Simulation summary

Compound & Symmetry & Theory & Heat of formation [eV/atom] \\
\hline
BrCl5MnTl2 & #107 & r²SCAN & -1.21 \\